Calculated properties

| crystal | space group | system | method | remark | result | observed |
|---|---|---|---|---|---|---|
| half-Heusler GePtTi | F-43m, no. 216 | - | HSE06 | - | calculated smallest direct gap 2.600 eV | - |
| TiMoGe | R3m | - | SevenNet-0 (machine-learned potential) | - | volume 18.0 Å³ per atom | - |
| Ba2F2Mn2OSe2 | I4/mmm, no. 139 | ferromagnetic configuration | LDA+U | - | largest spin moment on one atom 4.503 μB | - |
| K3CoF6 (potassium hexafluorocobaltate(III)) | Fm-3m, no. 225 | - | PBEsol | - | density 2.899 g/cm³; mean distance to the nearest neighbour 2.207 Å; lattice constant a 8.728 Å; mean distance from the Co site to its 6 nearest neighbours 1.919 Å | density = 3.11 g/cm³ (cubic), a = 8.55 Å (cubic) |
| hafnium titanium iodide HfTiI8 | P2, no. 3 | uniaxial strain ∥ [100]: -1% | PBE+D3(BJ) | - | lattice constant a 6.820 Å; lattice constant b 8.270 Å; lattice constant c 7.036 Å; density 5.451 g/cm³; mean distance to the nearest neighbour 2.705 Å; shortest distance from Ti to its first shell of neighbours 2.579 Å | - |
| CoOPdSe | R3m, no. 160 | - | CHGNet 0.3.0 (machine-learned potential) | - | shear modulus (Hill average) 10.64 GPa; Young's modulus (Hill average) 30.18 GPa; elastic constant C11 64.12 GPa; elastic constant C12 50.15 GPa; elastic constant C13 50.80 GPa; elastic constant C33 165.1 GPa | - |
| 1T-PtSe2 | P-3m1 | +1.5% biaxial strain in the (0001) plane | r2SCAN | - | density of states within about 0.2 eV of the Fermi level 0.198 states/eV per atom; mean Fermi velocity 4.802 10⁵ m/s | - |
| Pb5S2Se2Te | I4mm, no. 107 | I4mm-type order, 60% pairs of dissimilar atoms | PBE | - | volume 30.7 Å³ per atom | - |
| W-Ag compound WAg | Pmma, no. 51 | - | PET-OMAD-S (machine-learned potential) | - | formation energy 0.64 eV per atom | - |
| CoPdNi2 | C2/m | - | PBEsol | - | volume 11.6 Å³ per atom | - |
| HfO8Si2Ti | I-4m2, no. 119 | - | LAK | doubtful: it includes the strain energy of another functional's geometry | formation energy -3.32 eV per atom | - |
| rubidium gold oxide RbAu3O2 | P-3m1, no. 164 | - | MACE-MPA-0 (machine-learned potential) | without LO-TO splitting | highest zone-center phonon 466 cm⁻¹ | - |